First-principles data

* HgZnS2 in Pna21: HSE06 hybrid DFT lowest zone-centre optic mode frequency (negative when imaginary) 33.25 cm⁻¹
* Ca4TaNbN6 in #5: r2SCAN meta-GGA lowest zone-centre optic mode frequency (negative when imaginary) 72.89 cm⁻¹, ⟨ε∞⟩ 5.943, long-wavelength refractive index n∞ averaged over polarisation directions 2.438
* Sr3Zn3BiAs2H3 in #146: r2SCAN meta-GGA lowest zone-centre optic mode frequency (negative when imaginary) 70.35 cm⁻¹
* CuZr2Sb3 in #115: PET-OMat-S (machine-learned potential) lowest zone-centre optic mode frequency (negative when imaginary) 70.67 cm⁻¹
* NiSe2 in #164: DFT-LDA lowest zone-centre optic mode frequency (negative when imaginary) 121.3 cm⁻¹
* SrPb2SnO in #123: r2SCAN meta-GGA lowest zone-centre optic mode frequency (negative when imaginary) -113.1 cm⁻¹
* MgAgScTe3 in #8: HSE03 lowest zone-centre optic mode frequency (negative when imaginary) 31.84 cm⁻¹
* LiSrP in P-6m2, +1.2% biaxial strain in the (11-20) plane: AM05 lowest zone-centre optic mode frequency (negative when imaginary) 120.0 cm⁻¹
* YNbN2 in P63/mmc: r2SCAN meta-GGA lowest zone-centre optic mode frequency (negative when imaginary) 115.6 cm⁻¹
* ScSn2 in #63: DFT-LDA lowest zone-centre optic mode frequency (negative when imaginary) 61.15 cm⁻¹
* Mg2SeTe in #122, at 1.5 GPa: DFT (PBEsol) lowest zone-centre optic mode frequency (negative when imaginary) 53.29 cm⁻¹, Tr(κL)/3 at 300 K 5.500 W m⁻¹ K⁻¹, κL (⊥ c, 300 K) 5.602 W m⁻¹ K⁻¹, c-axis lattice thermal conductivity at 300 K 5.295 W m⁻¹ K⁻¹, average lattice thermal conductivity of the isotopically pure crystal at 300 K 5.655 W m⁻¹ K⁻¹
* P4Se3 in #62: rVV10 lowest zone-centre optic mode frequency (negative when imaginary) 23.70 cm⁻¹
* Tl3SCl in C2/m: r2SCAN+rVV10 lowest zone-centre optic mode frequency (negative when imaginary) 19.23 cm⁻¹
* BaSr3Ga4In4 in Pm: PET-OMat-S (machine-learned potential) lowest zone-centre optic mode frequency (negative when imaginary) 53.23 cm⁻¹
* CdMoN2 in #186: DFT (PBEsol) lowest zone-centre optic mode frequency (negative when imaginary) 33.93 cm⁻¹
* Al5AsSb4 in R3m, +3% uniaxial strain along [1-100]: HSE06 hybrid DFT lowest zone-centre optic mode frequency (negative when imaginary) 40.76 cm⁻¹
* Ga2AlN3 in I-4m2: r2SCAN meta-GGA lowest zone-centre optic mode frequency (negative when imaginary) 181.9 cm⁻¹, Tr(κL)/3 at 300 K 127.2 W m⁻¹ K⁻¹, κL (⊥ c, 300 K) 146.6 W m⁻¹ K⁻¹, average lattice thermal conductivity of the isotopically pure crystal at 300 K 139.7 W m⁻¹ K⁻¹
* Mg2Cd2STe3 in #8: HSEsol lowest zone-centre optic mode frequency (negative when imaginary) 34.86 cm⁻¹
* Zr8Si3Ge in #89: r2SCAN meta-GGA lowest zone-centre optic mode frequency (negative when imaginary) 135.9 cm⁻¹
* Li2GaBO4 in #82: DFT (PBEsol) lowest zone-centre optic mode frequency (negative when imaginary) 251.3 cm⁻¹, ⟨ε∞⟩ 3.187, long-wavelength refractive index n∞ averaged over polarisation directions 1.785, birefringence (ne − no) 0.049
* L12 TiRh3, +3% uniaxial strain along [111], other dimensions held: DFT (PBEsol) lowest zone-centre optic mode frequency (negative when imaginary) 150.1 cm⁻¹
* ScHfNbO6 in #163: DFT (PBEsol) lowest zone-centre optic mode frequency (negative when imaginary) 32.37 cm⁻¹, ⟨ε∞⟩ 5.388, long-wavelength refractive index n∞ averaged over polarisation directions 2.321, birefringence (ne − no) -0.264
* SiC in #65: rev-vdW-DF2 lowest zone-centre optic mode frequency (negative when imaginary) 243.8 cm⁻¹
* Cd2Zn3S2Se3 in #160, +2% biaxial strain in the (11-20) plane: Stillinger-Weber (force field) lowest zone-centre optic mode frequency (negative when imaginary) 46.67 cm⁻¹